Simulation summary

r2SCAN meta-GGA gives Ca3Cu2O4Cl2 (I4/mmm) an average volume per atom of 14.4 A^3/atom.